First-principles data

- trigonal CaScPt2Ga2 (No. 164): PET-OMAD-S (machine-learned potential) (remark: without LO-TO splitting) top optical phonon 231 cm-1
- rhombohedral TiAu3Zn3 (No. 148): r²SCAN (remark: doubtful; without LO-TO splitting) top optical phonon 215 cm-1
- tetragonal NbNiSi2 (No. 129): MACE-MPA-0 (machine-learned potential) (remark: without LO-TO splitting) top optical phonon 361 cm-1
- tetragonal Fe3Pt (No. 139): GGA-PBEsol (remark: without LO-TO splitting) top optical phonon 291 cm-1
- NiAl5 (P-3m1): GGA-PBEsol (remark: without LO-TO splitting) top optical phonon 343 cm-1
- Sc5SiS5 (C2/m): MACE-MPA-0 (machine-learned potential) (remark: without LO-TO splitting) top optical phonon 353 cm-1
- tetragonal Fe2Al (No. 141): PET-OMat-S (machine-learned potential) (remark: without LO-TO splitting) top optical phonon 365 cm-1
- monoclinic Sc6PAs5 (No. 12): GGA-PBEsol (remark: without LO-TO splitting) top optical phonon 300 cm-1